BaLa2Ga4Ge4As4O2 [R-3m], temperature: 300 / Boltzmann equation in PET-MAD, on a structure that the potential relaxed and DFT didn't / relative coherence contribution to the lattice thermal conductivity at 300 K (BTE, machine-learned potential): 2.40 % / four-phonon scattering fraction for heat-carrying phonons at 300 K (BTE, MLIP): 5.3 % / Λ_50 at 300 K (phonon BTE, MLIP): 34.7 nm / κ_ph(300 K) along a from Boltzmann transport with a machine-learned force field: 8.84 W/(m·K) / BTE-calculated LTC along the b axis at 300 K using a machine-learning force field (MLFF): 8.84 W/(m·K) / MLIP-based BTE lattice thermal conductivity along c at 300 K: 4.59 W/(m·K)
Be5Si2N6 [P21212] / HSE06 / magnetic moment: 0.00 Bohr magnetons per atom
sodium bismuth double tungstate [I-4] / r2SCAN / magnetic moment: 0.00 Bohr magnetons per atom
Zr2CH2 [P-3m1] / r2SCAN / elastic shear modulus: 116 GPa / modulus of elasticity: 286 GPa
SrCu2Si [R-3m] / r2SCAN with the coupling to phonons / γ (r2SCAN): 3.63 mJ/(mol K²)
(010)-oriented GaAlS3 surface [Cc] / r2SCAN / specific surface energy: 0.49 J m-2
ThRhPd2 [P4/mmm], no spin / r2SCAN+rVV10 / mean atomic volume: 17.8 A^3/atom
Ni2In2O7 [Fd-3m], temperature: 300, grain: 50 / r2SCAN+U / maximum directional κ_L at 300 K from the r2SCAN+U phonon Boltzmann transport equation: 7.41 W/(m·K) / κ_l,avg (300 K, isotopically pure, BTE, r²SCAN+U): 7.44 W/(m·K) / 4-phonon to total scattering rate ratio τ_4ph⁻¹/τ_tot⁻¹ for heat-carrying modes (phonon BTE, r2SCAN+U, 300 K): 12.7 % / Λ_50 (r2SCAN+U phonon BTE, 300 K): 55.5 nm / BTE-calculated LTC along the a axis at 300 K using r2SCAN+U: 7.41 W/(m·K) / lattice thermal conductivity along the b axis at 300 K (BTE, r2SCAN+U): 7.41 W/(m·K)